Relaxed structures from a DFT study of Au on In's site in In3AlAs4 (P-43m)

They can include metastable forms and reference structures, such as a clean host or a free molecule. Learned potentials proposed many of the starting structures, and made any amorphous part.

A periodic cell (Al6As24AuIn17), relaxed in DD-RSH-CAM with forces of up to 0.15 eV/Å left:
48
Lattice="-5.9727 -5.9727 5.9727 -5.9727 5.9727 5.9727 -5.9727 0 -11.9455" pbc="T T T"
In -8.838 0.043 -8.955
As -7.201 1.438 -7.409
In -9.065 -3.001 -5.957
In -8.844 2.967 -6.003
Al -5.99 -0.056 -5.902
As -10.699 -4.566 -4.57
As -13.154 -1.419 -4.554
As -10.472 1.463 -4.57
As -7.481 -1.464 -4.51
As -4.574 1.423 -4.514
Au -11.83 -2.985 -2.989
In -6.01 -2.986 -2.951
In -14.83 -0.053 -3.017
In -9.056 -0.04 -2.956
In -2.99 0.001 -2.99
In -11.942 2.982 -2.991
In -5.989 2.993 -2.947
As -16.415 -1.469 -1.462
As -10.727 -1.392 -1.394
As -4.553 -1.424 -1.425
As -7.426 1.391 -1.423
As -13.414 1.463 -1.411
As -10.536 4.523 -1.391
In -9.062 -2.965 -0.026
Al -5.96 0.007 0.014
In -8.95 2.973 0.004
Al -12.014 0.081 0.078
As -7.422 -1.435 1.403
As -4.482 1.431 1.422
As -7.398 4.542 1.427
As -13.401 -1.393 1.488
As -10.521 1.457 1.468
In -5.937 2.982 2.95
In -5.945 -2.981 2.953
In -15.049 0.03 2.984
In -8.959 -0.008 2.989
As -7.377 -4.549 4.51
As -4.517 -1.385 4.491
As -7.396 1.452 4.511
As -10.494 -1.432 4.579
As -13.438 1.434 4.55
Al -5.917 0.068 5.913
Al -5.975 5.899 5.889
In -8.851 -2.968 6.006
Al -11.965 0.006 5.966
In -8.978 2.967 5.964
As -10.491 1.384 7.4
As -7.394 4.518 7.367

A periodic cell (Al6As24AuIn17, charge +1, net moment 3 μB), relaxed in DD-RSH-CAM:
48
Lattice="-5.9727 -5.9727 5.9727 -5.9727 5.9727 5.9727 -5.9727 0 -11.9455" pbc="T T T"
As -7.354 1.464 -7.431
In -8.97 -2.972 -5.975
Al -11.9 0.004 -5.977
Al -5.939 0.012 -5.97
In -8.941 3 -5.974
As -7.403 -1.417 -4.56
As -10.567 -4.501 -4.511
As -13.307 -1.469 -4.524
As -10.498 1.433 -4.543
As -4.549 1.444 -4.524
Au -11.944 -2.981 -2.981
In -14.913 -0.022 -2.978
In -8.969 -0.02 -2.995
In -2.986 -0.004 -2.987
In -11.941 2.99 -2.988
In -5.983 2.991 -2.964
As -10.578 -1.464 -1.446
As -16.485 -1.413 -1.408
As -4.544 -1.431 -1.433
As -13.385 1.437 -1.431
As -7.418 1.411 -1.428
As -10.516 4.536 -1.416
In -8.967 -3.011 -0.008
Al -11.987 0.007 0.006
Al -5.973 -0.003 -0.007
Al -0.035 0.013 -0.001
In -8.952 2.977 0.009
As -7.41 -1.429 1.411
As -10.514 1.412 1.422
As -4.552 1.429 1.428
As -7.398 4.54 1.437
As -13.393 -1.409 1.453
In -5.954 -2.985 2.96
In -14.962 0.022 3.02
In -8.957 -0.011 2.986
In -2.954 0.019 2.952
In -11.944 2.987 2.974
In -5.967 2.988 2.998
As -7.393 -4.528 4.522
As -4.523 -1.412 4.522
As -13.36 1.429 4.545
As -10.506 -1.428 4.562
As -7.394 1.41 4.551
In -8.947 -3.009 5.978
Al -11.945 -0.005 5.983
In -8.961 2.974 5.959
As -10.493 1.408 7.399
As -7.399 4.532 7.389

A periodic cell (Al6As24AuIn17, charge +1, atomic moments summing to 0.6 μB), relaxed in HSE06 with forces of up to 0.11 eV/Å left:
48
Lattice="-5.9727 -5.9727 5.9727 -5.9727 5.9727 5.9727 -5.9727 0 -11.9455" pbc="T T T"
In -8.853 0.035 -9
As -7.249 1.478 -7.445
In -9.042 -2.983 -5.977
Al -11.865 0.035 -6.005
In -8.87 2.986 -5.986
Al -5.951 -0.02 -5.934
As -10.684 -4.552 -4.577
As -10.476 1.456 -4.55
As -13.196 -1.472 -4.516
As -7.465 -1.431 -4.543
As -4.566 1.442 -4.513
Au -11.781 -2.983 -2.984
In -6.006 -2.968 -2.965
In -14.857 -0.048 -2.995
In -9.027 -0.034 -2.963
In -2.989 -0.001 -2.998
In -11.95 2.987 -2.986
In -5.996 2.99 -2.941
As -16.433 -1.473 -1.454
As -10.724 -1.395 -1.39
As -4.549 -1.422 -1.432
As -7.433 1.396 -1.415
As -13.41 1.457 -1.412
As -10.529 4.523 -1.401
In -9.031 -2.974 -0.016
Al -5.966 -0.004 0.003
In -8.952 2.974 0.02
Al -12.018 0.087 0.089
As -7.427 -1.422 1.408
As -4.512 1.425 1.419
As -7.394 4.536 1.436
As -13.4 -1.394 1.493
As -10.521 1.457 1.474
In -5.952 -2.98 2.938
In -15.034 0.033 2.997
In -8.966 -0.009 2.999
In -5.95 2.965 2.968
As -7.377 -4.544 4.5
As -4.509 -1.386 4.482
As -13.422 1.442 4.544
As -7.394 1.416 4.546
As -10.495 -1.439 4.585
Al -5.984 5.905 5.884
In -8.878 -3.005 5.993
Al -11.962 0.003 5.974
In -8.981 2.964 5.953
As -10.485 1.387 7.401
As -7.391 4.512 7.358

A periodic cell (Al6As24AuIn17), relaxed in HSE06:
48
Lattice="-5.9727 -5.9727 5.9727 -5.9727 5.9727 5.9727 -5.9727 0 -11.9455" pbc="T T T"
In -8.828 0.029 -8.964
As -7.204 1.423 -7.395
In -9.079 -3 -5.951
In -8.834 2.971 -5.996
Al -5.982 -0.069 -5.888
As -13.153 -1.404 -4.562
As -10.469 1.468 -4.567
As -10.707 -4.548 -4.546
As -7.488 -1.467 -4.505
As -4.567 1.424 -4.509
Au -11.946 -2.983 -2.989
In -6.017 -2.992 -2.952
In -14.828 -0.038 -3.024
In -2.982 0.002 -2.987
In -11.942 2.981 -2.985
In -9.061 -0.04 -2.95
In -5.986 2.993 -2.944
As -16.399 -1.468 -1.466
As -10.741 -1.408 -1.413
As -4.553 -1.426 -1.433
As -7.426 1.392 -1.422
As -13.418 1.469 -1.404
As -10.53 4.514 -1.383
In -9.072 -2.965 -0.037
Al -5.956 0.005 0.01
In -8.942 2.967 0.016
Al -12.014 0.077 0.074
As -7.428 -1.437 1.395
As -4.471 1.43 1.422
As -7.391 4.541 1.432
As -13.4 -1.388 1.497
As -10.521 1.454 1.469
In -5.949 -2.979 2.944
In -15.057 0.029 2.991
In -8.956 -0.008 2.987
In -5.922 2.983 2.95
As -7.368 -4.549 4.509
As -4.516 -1.386 4.482
As -7.392 1.456 4.503
As -10.488 -1.432 4.578
As -13.441 1.431 4.552
Al -5.906 0.079 5.902
Al -5.955 5.903 5.892
In -8.843 -2.968 6.004
Al -11.962 0.005 5.967
In -8.975 2.971 5.952
As -10.488 1.394 7.392
As -7.383 4.511 7.357

A periodic cell (Al6As24AuIn17, charge -1, atomic moments summing to 0.6 μB), relaxed in HSE06:
48
Lattice="-5.9727 -5.9727 5.9727 -5.9727 5.9727 5.9727 -5.9727 0 -11.9455" pbc="T T T"
In -8.861 0.025 -8.935
As -7.257 1.442 -7.417
In -8.866 2.948 -6.002
In -9.049 -3.024 -5.945
Al -6.011 -0.041 -5.924
As -10.488 1.452 -4.557
As -10.654 -4.533 -4.526
As -7.472 -1.459 -4.511
As -13.216 -1.429 -4.54
As -4.561 1.42 -4.525
Au -11.943 -2.982 -2.99
In -6.016 -2.985 -2.955
In -14.845 -0.035 -3.031
In -2.983 0.003 -2.986
In -11.943 2.979 -2.986
In -5.981 2.994 -2.967
In -9.042 -0.036 -2.943
As -16.415 -1.459 -1.461
As -10.674 -1.431 -1.433
As -4.55 -1.426 -1.427
As -7.415 1.41 -1.426
As -13.398 1.453 -1.414
As -10.53 4.532 -1.399
In -9.05 -2.955 -0.035
Al -11.969 0.039 0.037
Al -5.96 0.011 0.014
In -8.956 2.976 0.006
As -7.419 -1.435 1.41
As -4.479 1.426 1.422
As -7.393 4.543 1.427
As -13.39 -1.407 1.464
As -10.526 1.455 1.464
In -5.956 -2.977 2.967
In -15.023 0.023 2.961
In -8.957 0.001 2.986
In -5.923 2.988 2.953
As -7.376 -4.553 4.526
As -4.524 -1.403 4.513
As -13.433 1.427 4.55
As -7.388 1.456 4.507
As -10.497 -1.432 4.565
Al -5.949 0.041 5.938
In -8.863 -2.955 6.004
Al -11.956 0.012 5.963
In -8.961 2.977 5.963
As -10.499 1.412 7.399
As -7.385 4.529 7.374
Al -11.902 -0.043 11.9

A periodic cell (Al6As24AuIn17, charge -2), relaxed in HSE06 with forces of up to 0.10 eV/Å left:
48
Lattice="-5.9727 -5.9727 5.9727 -5.9727 5.9727 5.9727 -5.9727 0 -11.9455" pbc="T T T"
As -7.387 -1.42 -10.512
In -8.896 0.026 -8.89
As -7.288 1.48 -7.459
As -10.499 -1.416 -7.378
Al -6.027 0.003 -5.969
In -8.893 2.918 -6.013
In -9.006 -3.05 -5.926
Al -11.967 0 -5.947
As -10.604 -4.498 -4.48
As -13.282 -1.463 -4.499
As -7.438 -1.437 -4.522
As -10.502 1.438 -4.538
As -4.542 1.424 -4.543
In -6 -2.965 -2.956
Au -11.904 -2.934 -2.969
In -14.867 -0.026 -3.033
In -2.976 0.016 -2.979
In -11.933 2.986 -2.976
In -9.001 -0.021 -2.932
As -16.433 -1.433 -1.434
As -10.576 -1.446 -1.444
As -4.538 -1.416 -1.411
As -13.371 1.437 -1.421
As -7.382 1.442 -1.427
As -10.512 4.56 -1.416
In -9.001 -2.937 -0.023
Al -17.852 0.001 0.012
Al -11.915 0.004 -0.001
Al -5.957 0.027 0.029
In -8.957 2.99 -0.002
As -13.371 -1.428 1.42
As -7.394 -1.424 1.441
As -4.491 1.434 1.443
As -7.391 4.55 1.432
As -10.52 1.463 1.461
In -14.971 0.02 2.925
In -11.933 -2.967 2.98
In -5.96 -2.965 3.017
In -8.952 0.02 2.993
In -5.926 3.005 2.982
As -13.412 1.432 4.546
As -7.384 1.459 4.532
As -7.387 -4.547 4.56
As -10.505 -1.419 4.555
In -8.897 -2.933 6.015
Al -11.95 0.026 5.966
In -8.948 2.99 5.99
As -10.518 1.44 7.418

A periodic cell (Al6As24AuIn17, charge +2, atomic moments summing to 1.1 μB), relaxed in HSE06:
48
Lattice="-5.9727 -5.9727 5.9727 -5.9727 5.9727 5.9727 -5.9727 0 -11.9455" pbc="T T T"
In -8.884 0.035 -9.007
As -7.28 1.462 -7.405
In -9.012 -2.957 -5.98
Al -11.861 0.059 -6.021
In -8.906 3.016 -5.966
Al -5.927 -0.024 -5.92
As -10.645 -4.506 -4.531
As -13.217 -1.439 -4.539
As -7.44 -1.432 -4.54
As -10.481 1.458 -4.543
As -4.561 1.454 -4.503
Au -11.945 -2.98 -2.982
In -5.984 -2.982 -2.98
In -14.892 -0.02 -2.984
In -8.998 -0.021 -2.986
In -2.987 0 -2.987
In -11.944 2.998 -2.986
In -5.991 2.996 -2.936
As -16.455 -1.429 -1.428
As -10.681 -1.44 -1.427
As -4.547 -1.423 -1.438
As -7.435 1.404 -1.42
As -13.41 1.462 -1.426
As -10.521 4.526 -1.402
In -9.003 -3.008 -0.008
Al -5.968 0.001 -0.005
In -8.944 2.98 0.021
Al -12.034 0.062 0.053
As -7.427 -1.423 1.4
As -10.515 1.433 1.437
As -4.53 1.439 1.428
As -7.398 4.546 1.443
As -13.405 -1.39 1.489
In -5.948 -2.979 2.935
In -15.008 0.037 3.036
In -8.959 -0.005 2.986
In -5.959 2.991 2.981
As -7.384 -4.518 4.503
As -4.517 -1.393 4.491
As -13.387 1.441 4.546
As -7.398 1.431 4.536
As -10.494 -1.419 4.573
In -8.974 2.977 5.948
Al -6.022 5.949 5.923
In -8.917 -3.007 5.978
Al -11.955 0 5.983
As -10.483 1.402 7.39
As -7.398 4.523 7.378

A periodic cell (Al6As24AuIn17, charge +4), relaxed in HSE06:
48
Lattice="-5.9727 -5.9727 5.9727 -5.9727 5.9727 5.9727 -5.9727 0 -11.9455" pbc="T T T"
As -7.31 1.512 -7.405
As -10.522 4.549 -7.38
In -8.97 -2.95 -6.021
Al -11.853 0.022 -6.023
Al -5.909 -0.008 -5.931
In -8.967 3.028 -5.932
As -13.241 -1.522 -4.566
As -7.423 -1.431 -4.564
As -10.65 -4.454 -4.539
As -10.5 1.417 -4.523
As -4.575 1.469 -4.493
Au -11.952 -2.974 -2.978
In -5.971 -2.984 -2.992
In -14.922 -0.055 -2.979
In -8.978 -0.053 -2.993
In -2.998 -0.02 -2.991
In -11.95 2.982 -2.99
In -6.032 2.987 -2.935
As -13.403 1.425 -1.452
As -10.676 -1.51 -1.399
As -4.547 -1.428 -1.435
As -7.454 1.379 -1.411
As -10.536 4.531 -1.416
In -8.952 -3.039 0.037
Al -5.971 -0.009 -0.01
Al -0.095 -0.009 -0.047
In -8.954 2.975 0.017
Al -12.055 0.036 0.055
As -7.413 -1.415 1.412
As -10.524 1.417 1.416
As -4.567 1.438 1.427
As -7.411 4.542 1.439
As -13.44 -1.387 1.496
In -5.924 -2.994 2.923
In -2.922 0.058 2.906
In -8.969 -0.014 2.982
In -5.99 2.984 2.991
In -15.017 0.067 3.066
As -7.393 -4.501 4.487
As -4.502 -1.397 4.477
As -13.368 1.442 4.545
As -10.524 -1.413 4.557
As -7.401 1.407 4.557
In -8.991 -3.041 5.929
In -8.979 2.967 5.945
Al -11.968 -0.01 5.983
As -10.475 1.373 7.377
As -7.403 4.524 7.388

A periodic cell (Al6As24AuIn17, charge +3, atomic moments summing to 0.6 μB), relaxed in HSE06:
48
Lattice="-5.9727 -5.9727 5.9727 -5.9727 5.9727 5.9727 -5.9727 0 -11.9455" pbc="T T T"
As -7.301 1.458 -7.461
In -9.018 -2.948 -5.967
Al -11.858 0.044 -5.996
Al -5.896 -0.012 -5.954
In -8.9 3.023 -5.985
As -7.431 -1.408 -4.562
As -10.657 -4.532 -4.504
As -13.242 -1.459 -4.489
As -10.478 1.461 -4.543
As -4.556 1.469 -4.521
Au -11.888 -2.975 -2.968
In -5.978 -2.964 -2.99
In -14.919 0 -2.968
In -8.961 0.009 -2.998
In -2.987 0.007 -2.994
In -11.95 2.994 -2.981
In -5.985 2.991 -2.939
As -16.466 -1.433 -1.423
As -10.695 -1.407 -1.441
As -4.544 -1.412 -1.444
As -7.427 1.413 -1.408
As -13.422 1.471 -1.417
As -10.509 4.516 -1.413
In -8.985 -3.004 -0.025
Al -5.971 -0.003 -0.01
In -8.936 2.982 0.039
Al -12.037 0.088 0.061
As -7.434 -1.41 1.397
As -10.512 1.44 1.446
As -4.553 1.429 1.434
As -13.386 -1.403 1.475
As -7.392 4.552 1.452
In -5.966 -2.984 2.923
In -2.939 0.005 2.911
In -14.975 0.015 3.04
In -8.97 -0.014 2.995
In -5.97 2.984 2.992
As -7.383 -4.513 4.512
As -4.534 -1.403 4.502
As -13.373 1.444 4.535
As -10.493 -1.43 4.588
As -7.4 1.408 4.553
In -8.983 2.973 5.932
Al -6.034 5.937 5.925
In -8.925 -3.027 5.994
Al -11.953 0.001 5.985
As -10.487 1.407 7.386
As -7.404 4.507 7.374

A periodic cell (Al6As24AuIn17, atomic moments summing to 1.2 μB), relaxed in HSE06 with forces of up to 0.14 eV/Å left:
48
Lattice="-5.9727 -5.9727 5.9727 -5.9727 5.9727 5.9727 -5.9727 0 -11.9455" pbc="T T T"
In -8.878 0.055 -8.978
As -10.471 -1.395 -7.44
As -7.315 1.524 -7.435
As -10.489 4.516 -7.415
In -8.985 -3.003 -5.992
Al -11.905 -0.018 -5.972
Al -5.972 0.023 -5.962
In -8.932 2.974 -5.963
As -10.616 -4.507 -4.583
As -7.439 -1.421 -4.555
As -13.269 -1.519 -4.514
As -10.505 1.425 -4.532
As -4.553 1.439 -4.518
Au -11.81 -2.997 -2.983
In -5.994 -2.965 -2.978
In -14.869 -0.062 -2.998
In -9.024 -0.061 -2.957
In -2.986 -0.006 -2.995
In -11.946 2.991 -2.986
In -6.001 2.989 -2.966
As -10.645 -1.453 -1.386
As -4.542 -1.427 -1.424
As -13.376 1.429 -1.432
As -7.433 1.4 -1.43
As -10.53 4.554 -1.419
In -8.992 -2.97 0.004
Al -5.972 0 0.002
In -8.963 2.985 -0.003
Al -11.978 0.028 0.053
As -7.406 -1.423 1.43
As -4.527 1.428 1.416
As -7.397 4.532 1.428
As -13.41 -1.404 1.472
As -10.521 1.45 1.453
In -5.943 -2.977 2.964
In -8.964 0.001 2.996
In -15.011 0.055 2.974
In -5.959 2.968 2.979
As -7.389 -4.54 4.506
As -13.405 1.444 4.543
As -10.514 -1.435 4.559
As -7.392 1.411 4.558
In -8.921 -2.994 5.97
Al -11.956 0.008 5.97
In -8.962 2.976 5.974
As -10.485 1.396 7.41
As -7.387 4.542 7.379
Al -11.94 -0.018 11.89

A periodic cell (Al6As24AuIn17, charge +1, atomic moments summing to 1.7 μB), relaxed in HSE06:
48
Lattice="-5.9727 -5.9727 5.9727 -5.9727 5.9727 5.9727 -5.9727 0 -11.9455" pbc="T T T"
As -7.359 1.468 -7.435
In -8.969 -2.97 -5.975
Al -11.901 0.003 -5.976
Al -5.939 0.012 -5.97
In -8.944 3.002 -5.974
As -7.405 -1.419 -4.557
As -10.563 -4.497 -4.506
As -13.313 -1.472 -4.518
As -10.496 1.435 -4.54
As -4.545 1.446 -4.523
Au -11.945 -2.981 -2.981
In -14.916 -0.018 -2.977
In -8.966 -0.017 -2.997
In -2.986 -0.005 -2.987
In -11.941 2.99 -2.987
In -5.982 2.991 -2.965
As -10.573 -1.468 -1.453
As -16.483 -1.415 -1.412
As -4.541 -1.434 -1.436
As -13.388 1.439 -1.432
As -7.419 1.415 -1.43
As -10.514 4.534 -1.419
In -8.965 -3.011 -0.006
Al -11.987 0.006 0.005
Al -5.973 -0.003 -0.007
Al -0.035 0.013 0
In -8.953 2.978 0.009
As -7.413 -1.431 1.415
As -10.512 1.413 1.423
As -4.549 1.432 1.43
As -7.401 4.537 1.44
As -13.395 -1.413 1.454
In -5.955 -2.985 2.961
In -14.959 0.02 3.021
In -8.957 -0.01 2.987
In -2.956 0.017 2.951
In -11.943 2.986 2.975
In -5.968 2.988 2.998
As -7.396 -4.527 4.521
As -4.521 -1.415 4.521
As -13.363 1.432 4.543
As -7.397 1.412 4.549
As -10.503 -1.43 4.559
In -8.948 -3.01 5.975
Al -11.945 -0.005 5.983
In -8.96 2.975 5.959
As -10.492 1.413 7.401
As -7.401 4.53 7.393

A periodic cell (Al6As24AuIn17, charge +1, atomic moments summing to 0.6 μB), relaxed in DD-RSH-CAM with forces of up to 0.11 eV/Å left:
48
Lattice="-5.9727 -5.9727 5.9727 -5.9727 5.9727 5.9727 -5.9727 0 -11.9455" pbc="T T T"
In -8.908 0.037 -9.001
As -10.48 -1.408 -7.43
As -7.28 1.474 -7.44
As -10.496 4.515 -7.416
In -8.995 -2.996 -5.963
Al -11.875 0.013 -5.992
Al -5.939 -0.004 -5.95
In -8.923 2.979 -5.987
As -10.661 -4.562 -4.574
As -7.431 -1.422 -4.551
As -13.238 -1.464 -4.51
As -10.488 1.433 -4.544
As -4.544 1.436 -4.525
Au -11.767 -2.988 -2.99
In -5.983 -2.979 -2.978
In -14.909 -0.019 -2.987
In -8.984 -0.021 -2.969
In -2.986 -0.005 -2.989
In -11.943 2.983 -2.984
In -5.98 2.984 -2.967
As -10.692 -1.402 -1.396
As -4.546 -1.428 -1.426
As -13.396 1.441 -1.42
As -7.417 1.41 -1.411
As -10.524 4.542 -1.422
In -8.995 -2.975 -0.009
Al -5.969 -0.01 -0.001
In -8.968 2.984 0.002
Al -12.001 0.063 0.066
As -7.413 -1.422 1.418
As -4.545 1.436 1.417
As -7.405 4.536 1.427
As -13.387 -1.42 1.455
As -10.518 1.442 1.455
In -5.963 -2.983 2.967
In -14.97 0.012 2.99
In -8.963 -0.009 2.995
In -5.976 2.978 2.98
As -7.397 -4.539 4.521
As -13.399 1.442 4.544
As -10.513 -1.427 4.571
As -7.397 1.406 4.559
Al -5.996 5.925 5.906
In -8.925 -2.99 5.983
Al -11.965 0.001 5.977
In -8.959 2.982 5.97
As -10.503 1.406 7.39
As -7.391 4.533 7.385

A periodic cell (Al6As24AuIn17), relaxed in DD-RSH-CAM with forces of up to 0.11 eV/Å left:
48
Lattice="-5.9727 -5.9727 5.9727 -5.9727 5.9727 5.9727 -5.9727 0 -11.9455" pbc="T T T"
In -8.912 0.016 -8.973
As -7.257 1.426 -7.406
In -8.922 2.978 -6.001
In -8.993 -2.996 -5.948
Al -5.975 -0.031 -5.923
As -13.194 -1.441 -4.58
As -10.651 -4.548 -4.532
As -7.436 -1.441 -4.509
As -10.486 1.438 -4.545
As -4.548 1.426 -4.523
Au -11.945 -2.992 -2.988
In -5.977 -2.987 -2.967
In -14.855 -0.06 -3.042
In -2.985 0.001 -2.985
In -11.943 2.988 -2.984
In -5.981 2.987 -2.973
In -9.03 -0.056 -2.935
As -10.695 -1.442 -1.396
As -4.548 -1.419 -1.421
As -13.402 1.437 -1.428
As -7.42 1.407 -1.424
As -10.52 4.54 -1.404
In -8.989 -2.977 0.001
Al -5.966 0.011 0.003
Al -11.986 0.055 0.045
In -8.954 2.984 0.002
As -13.383 -1.416 1.446
As -7.403 -1.418 1.421
As -10.514 1.447 1.448
As -4.519 1.44 1.423
As -7.399 4.55 1.423
In -5.96 -2.985 2.975
In -14.964 0.005 2.99
In -8.958 0.003 2.987
In -5.969 2.986 2.967
As -7.39 -4.548 4.528
As -4.526 -1.412 4.526
As -13.396 1.438 4.55
As -7.401 1.446 4.527
As -10.517 -1.413 4.553
Al -5.929 0.055 5.928
Al -5.957 5.941 5.927
In -8.928 -2.977 5.967
Al -11.952 0.012 5.977
In -8.964 2.986 5.97
As -10.495 1.409 7.399
As -7.388 4.538 7.377
As -10.479 -1.443 10.479

A periodic cell (Al6As24AuIn17, charge -1, atomic moments summing to 0.6 μB), relaxed in DD-RSH-CAM with forces of up to 0.17 eV/Å left:
48
Lattice="-5.9727 -5.9727 5.9727 -5.9727 5.9727 5.9727 -5.9727 0 -11.9455" pbc="T T T"
In -8.921 0.022 -8.937
As -7.291 1.441 -7.423
Al -6.002 -0.018 -5.956
In -8.911 2.954 -6.004
In -9.001 -3.012 -5.947
As -10.504 1.437 -4.552
As -10.615 -4.53 -4.523
As -13.264 -1.435 -4.532
As -7.428 -1.445 -4.523
As -4.548 1.417 -4.54
Au -11.941 -2.983 -2.99
In -5.992 -2.995 -2.973
In -14.888 -0.022 -3.018
In -8.998 -0.022 -2.958
In -2.985 0 -2.987
In -11.945 2.984 -2.987
As -16.455 -1.444 -1.448
As -10.626 -1.435 -1.441
As -4.552 -1.428 -1.427
As -13.382 1.437 -1.42
As -7.4 1.425 -1.427
As -10.517 4.545 -1.418
In -9.005 -2.964 -0.021
Al -17.879 -0.019 -0.013
Al -11.942 0.019 0.013
Al -5.966 0.009 0.006
In -8.957 2.987 0
As -13.377 -1.419 1.433
As -7.404 -1.431 1.418
As -10.513 1.442 1.449
As -4.514 1.427 1.417
As -7.388 4.542 1.43
In -11.944 -2.982 2.984
In -5.973 -2.981 2.99
In -14.967 0.019 2.963
In -8.957 -0.008 2.988
In -5.945 2.978 2.975
As -7.391 -4.558 4.542
As -4.54 -1.415 4.54
As -7.399 1.443 4.523
As -10.513 -1.43 4.556
As -13.401 1.428 4.555
In -8.912 -2.966 5.991
Al -11.95 0.01 5.97
Al -5.976 0.02 5.964
In -8.958 2.985 5.972
As -10.517 1.427 7.401
As -7.398 4.545 7.391

A periodic cell (Al6As24AuIn17, charge -2), relaxed in DD-RSH-CAM with forces of up to 0.11 eV/Å left:
48
Lattice="-5.9727 -5.9727 5.9727 -5.9727 5.9727 5.9727 -5.9727 0 -11.9455" pbc="T T T"
As -7.39 -1.406 -10.512
In -8.92 0.011 -8.877
As -7.306 1.482 -7.458
As -10.523 -1.418 -7.364
Al -6.023 0.026 -5.984
In -8.908 2.939 -6.023
In -8.985 -3.019 -5.928
Al -11.984 -0.001 -5.928
As -10.562 -4.494 -4.472
As -13.326 -1.457 -4.507
As -7.408 -1.421 -4.531
As -10.501 1.442 -4.545
As -4.535 1.421 -4.543
In -5.991 -2.977 -2.975
Au -11.905 -2.922 -2.975
In -8.977 -0.012 -2.953
In -2.98 0.002 -2.977
In -11.938 2.985 -2.984
As -16.466 -1.427 -1.43
As -10.539 -1.44 -1.438
As -4.55 -1.417 -1.412
As -13.365 1.439 -1.418
As -7.378 1.444 -1.424
As -10.515 4.563 -1.415
In -8.973 -2.963 -0.015
Al -17.838 0.024 0.037
Al -11.893 0.002 -0.016
Al -5.958 0.03 0.028
In -8.958 2.988 -0.003
As -13.356 -1.423 1.408
As -7.386 -1.424 1.44
As -7.388 4.555 1.425
As -4.51 1.424 1.455
As -10.513 1.456 1.457
In -14.939 0.009 2.948
In -11.94 -2.978 2.972
In -5.968 -2.976 3.013
In -8.956 0.004 2.992
In -5.954 2.995 2.986
As -10.516 -1.426 4.549
As -7.392 1.449 4.537
As -7.386 -4.557 4.566
As -13.381 1.425 4.553
In -8.934 -2.965 6.003
Al -11.933 0.026 5.973
In -8.951 2.994 5.981
As -10.519 1.451 7.415
In -8.929 -0.015 8.931

A periodic cell (Al6As24AuIn17, charge +2, atomic moments summing to 1.2 μB), relaxed in DD-RSH-CAM:
48
Lattice="-5.9727 -5.9727 5.9727 -5.9727 5.9727 5.9727 -5.9727 0 -11.9455" pbc="T T T"
As -10.491 -1.41 -7.421
As -7.301 1.455 -7.409
In -8.97 -2.972 -5.967
Al -11.869 0.044 -6.011
In -8.947 3.001 -5.979
Al -5.923 -0.012 -5.937
As -10.624 -4.512 -4.525
As -13.238 -1.433 -4.535
As -7.415 -1.418 -4.546
As -10.495 1.443 -4.541
As -4.546 1.452 -4.528
Au -11.946 -2.978 -2.981
In -5.974 -2.985 -2.986
In -14.92 -0.006 -2.982
In -8.972 -0.006 -2.99
In -2.986 0.006 -2.987
In -11.945 2.994 -2.986
In -5.978 2.993 -2.97
As -16.48 -1.416 -1.423
As -10.659 -1.435 -1.432
As -4.546 -1.419 -1.435
As -13.396 1.446 -1.429
As -7.413 1.413 -1.422
As -10.522 4.532 -1.409
In -8.97 -2.995 -0.007
Al -12.026 0.047 0.042
Al -5.965 0.002 -0.008
Al -0.051 -0.011 -0.033
In -8.947 2.983 0.007
As -7.411 -1.409 1.411
As -10.518 1.427 1.42
As -4.543 1.435 1.43
As -7.398 4.55 1.439
As -13.406 -1.407 1.455
In -2.946 0.015 2.946
In -5.966 -2.981 2.968
In -14.974 0.018 3.031
In -8.959 0.006 2.987
In -5.97 2.988 2.986
As -7.398 -4.52 4.529
As -13.374 1.437 4.545
As -10.51 -1.408 4.562
As -7.397 1.426 4.553
In -8.948 -2.994 5.978
Al -11.956 0 5.985
In -8.97 2.983 5.963
As -10.505 1.413 7.393
As -7.396 4.533 7.384

A periodic cell (Al6As24AuIn17, charge +4), relaxed in DD-RSH-CAM with forces of up to 0.10 eV/Å left:
48
Lattice="-5.9727 -5.9727 5.9727 -5.9727 5.9727 5.9727 -5.9727 0 -11.9455" pbc="T T T"
As -7.308 1.475 -7.409
As -10.517 4.55 -7.387
In -8.964 -2.971 -5.987
Al -11.854 0.012 -6.028
In -8.958 3.004 -5.96
Al -5.912 -0.024 -5.93
As -7.422 -1.428 -4.552
As -10.668 -4.478 -4.549
As -13.232 -1.494 -4.546
As -10.511 1.416 -4.541
As -4.56 1.463 -4.531
Au -11.957 -2.99 -2.979
In -14.93 -0.013 -2.978
In -8.968 -0.013 -2.992
In -2.991 0.002 -2.991
In -11.947 2.982 -2.99
In -5.994 2.984 -2.962
As -10.689 -1.488 -1.418
As -4.54 -1.423 -1.439
As -13.392 1.426 -1.438
As -7.427 1.391 -1.413
As -10.541 4.528 -1.412
Al -0.1 -0.029 -0.054
In -8.955 -3.002 0.005
Al -5.969 -0.016 -0.017
In -8.952 2.976 0.01
Al -12.069 0.016 0.059
As -7.411 -1.405 1.413
As -10.535 1.407 1.399
As -4.565 1.424 1.42
As -7.413 4.547 1.44
As -13.456 -1.396 1.497
In -5.957 -2.995 2.95
In -2.937 0.034 2.914
In -8.966 0.002 2.983
In -11.937 2.984 2.984
In -5.981 2.982 2.981
In -15.031 0.082 3.074
As -7.404 -4.504 4.519
As -4.505 -1.419 4.5
As -13.365 1.438 4.549
As -10.521 -1.408 4.556
As -7.391 1.408 4.564
In -8.972 -3.007 5.966
Al -11.971 -0.018 5.98
In -8.972 2.972 5.957
As -10.504 1.383 7.374
As -7.4 4.522 7.389
